Simulation summary

Within r2SCAN+rVV10, Hg2USe2 (space group C2/m) is found to have an ε_1 at 633 nm of 10 and an imaginary part of the dielectric function at 633 nm of 7.9. Sr3Ni2Ga9 (space group Immm, no. 71) was studied in r2SCAN, where its minimum nickel–gallium bond distance d_min equals 2.42 Å, its closest Ga–Ga contact distance equals 2.61 Å and its minimum strontium–gallium bond distance d_min equals 3.17 Å. Within r2SCAN+rVV10, C10H19NO (space group P2_1, no. 4) is found to have a volume per atom of 7.5 Å3/atom. Within r2SCAN, Pd5Se8 (space group F-43m) is found to have an ε_1 at 633 nm of -0.82 and an imaginary part of the dielectric function at 633 nm of 24. Ca2In3Sn3 (space group Pmmm, no. 47) was studied in r2SCAN, where its Drude plasma energy ħΩ_p equals 6.92 eV, its rms electron group velocity at E_F equals 10.1 ×10⁵ m/s, its product of resistivity and mean free path equals 11.1 ×10⁻¹⁶ Ω m², its minimum unscreened plasma frequency equals 6.51 eV, its max. plasma freq. equals 7.23 eV and its best-axis ρλ equals 10.1 ×10⁻¹⁶ Ω m². Within r2SCAN+rVV10 shifted to the HSE06 gap, CuAl5Te8 (space group F-43m, no. 216) is found to have an α_direct at λ = 589 nm of 6.3 per μm and an ideal PCE at 0.5 μm absorber thickness (direct transitions only) of 22.4 %. Within r2SCAN+rVV10, 121Sb Mössbauer spectroscopy of Ba2Au3GaSb4 (space group P-4m2, no. 115) is found to have an average Mössbauer isomer shift (IS) referenced to InSb of -0.62 mm/s. K5H4Br (space group R-3m) was studied in r2SCAN+rVV10, where its theoretical band gap E_g equals 3.96 eV. Within r2SCAN, SrCuSi3 (space group I4mm) is found to have a N(E_F) of 0.19 per eV per atom. Ga2Se2S (space group Cc, no. 9) was studied in r2SCAN, where its energy separation ΔE to the next valence band equals 0.61 eV. Within r2SCAN, CaSeO4 (space group Cmce, no. 64) is found to have an average Ca Bader charge of 1.68 e, an average Se Bader charge of 3.00 e and an average O Bader charge of -1.17 e. Within r2SCAN + SOC, Ag7Nb(SO4)6 (space group R-3, no. 148) is found to have a valence-band spin splitting Δ_v of 0.00 meV, an α (VB spin splitting) of 0.00 eV Å, a conduction band spin-splitting energy of 0.00 meV and a conduction-band spin-splitting constant α of 0.00 eV Å. Within r2SCAN + SOC, NH4B3H8 (space group Cmcm, no. 63) is found to have a valence-band spin splitting Δ_v of 0.00 meV, an α (VB spin splitting) of 0.00 eV Å, a conduction band spin-splitting energy of 0.00 meV and a conduction-band spin-splitting constant α of 0.00 eV Å. NpP2BrO8 (space group P-1, no. 2) was studied in r2SCAN, where its m_e* equals 3.90 mₑ. Within r2SCAN+rVV10, Na2YbCdSb2 (space group Pmc2_1, no. 26) is found to have a minimum cadmium–antimony bond distance d_min of 2.85 Å, a minimum sodium–antimony bond distance d_min of 3.07 Å and a minimum ytterbium–antimony bond distance d_min of 3.12 Å. Cs3PaSe4 (space group Cmmm, no. 65) was studied in r2SCAN+rVV10, where its average Cs Bader charge equals 0.78 e, its average Pa Bader charge equals 2.18 e and its average Se Bader charge equals -1.13 e. Within r2SCAN+rVV10 shifted to the HSE06 gap, Mg2CdBr6·12H2O (space group R-3) is found to have an absorption threshold for vertical transitions at α = 1 μm⁻¹ of 5.12 eV, a theoretical absorption edge offset above E_g of 0.24 eV, an absorption threshold for vertical transitions at α = 10 μm⁻¹ of 5.44 eV, an α_direct at λ = 589 nm of 0.00 per μm and an ideal PCE at 0.5 μm absorber thickness (direct transitions only) of 0.0 %. Within r2SCAN, LaCeOs2P2O2 (space group P4mm, no. 99) is found to have a La 5d electron count per atom (filled states) of 1.4, an occupied La 5d band centre relative to E_F of -4.30 eV, a La 4f electron count per atom (filled states) of 0.2, an occupied La 4f band centre relative to E_F of -3.35 eV, a Ce 5d electron count per atom (filled states) of 1.5 and an occupied Ce 5d band centre relative to E_F of -4.42 eV. Within r2SCAN, ScTaCr4 (space group F-43m, no. 216) is found to have a N(E_F) including spin-orbit coupling of 0.45 per eV per atom and a binding energy per atom relative to free atoms (SOC included) of 4.07 eV atom⁻¹. Pt2AuIn4 (space group R-3m) was studied in r2SCAN, where its theoretical band gap E_g equals 0.00 eV. Sr5ZrTi4O15 (space group R-3m, no. 166) was studied in r2SCAN, where its Zr 4d electron count per atom (filled states) equals 1.9, its occupied Zr 4d band centre relative to the VBM equals -3.37 eV, its Ti 3d electron count per atom (filled states) equals 2.0, its occupied Ti 3d band centre relative to the VBM equals -3.34 eV, its O 2p electron count per atom (filled states) equals 5.1 and its occupied O 2p band centre relative to the VBM equals -2.23 eV. C3H5N5O (space group P21/c) was studied in r2SCAN+rVV10, where its 44 component of the elastic stiffness tensor in Voigt notation equals 7.4 GPa, its 55 component of the elastic stiffness tensor in Voigt notation equals 17.5 GPa, its 66 component of the elastic stiffness tensor in Voigt notation equals 11.0 GPa, its 15 component of the elastic stiffness tensor in Voigt notation equals -12.5 GPa, its 25 component of the elastic stiffness tensor in Voigt notation equals -10.5 GPa and its 35 component of the elastic stiffness tensor in Voigt notation equals -4.4 GPa. Ba3Bi2ThO9 (space group P-3m1, no. 164) was studied in r2SCAN, where its minimum bismuth–oxygen bond distance d_min equals 2.18 Å, its minimum thorium–oxygen bond distance d_min equals 2.26 Å and its minimum barium–oxygen bond distance d_min equals 3.02 Å. MgFe3P2 (space group C2/m, no. 12) was studied in HSE06, where its theoretical band gap E_g equals 0.00 eV.